When the (100) Sc3Se2S surface (Immm, orthorhombic) (slab thickness = 3.7 Å) is calculated with DFT-LDA, the calculated VBM–CBM gap is 0.00 eV.

We ran HISS on RbScS2 (R3m, rhombohedral) and found that its calculated VBM–CBM gap is 3.43 eV.

When the (11-20) CaHgO2 surface (R-3m, rhombohedral) (slab thickness = 7.1 Å) is calculated with HSE, the calculated VBM–CBM gap is 3.96 eV.

We ran HSE on the (100) AgCd2GaSe4 surface (I-42m, tetragonal) (slab thickness = 9.0 Å) and found that its calculated VBM–CBM gap is 1.84 eV. Experimentally, bulk AgCd2GaSe4 (phase not stated) has a band gap of 1.74 eV (77 K, approximate value).

We ran HSE on the (110) HfZr3N4 surface (P4/mmm, tetragonal) (slab thickness = 9.1 Å) and found that its calculated VBM–CBM gap is 0.00 eV.

We ran r²SCAN on Y3Pd2Ga (P4/mmm, tetragonal) and found that its calculated VBM–CBM gap is 0.00 eV.

When MnSi2 (I4/mmm) is calculated with HSE, the calculated VBM–CBM gap is 0.00 eV.

When the (110) surface of ZrCo2Al (Fm-3m) (8.5 Å film) is calculated with HSE12s, the calculated VBM–CBM gap is 0.00 eV.